Simulation summary

compound & symmetry & theory & E$_{f}$ [eV per atom] \\
\hline
hexagonal silver nickel oxide & P6$_{3}$/mmc & r²SCAN & -0.81 \\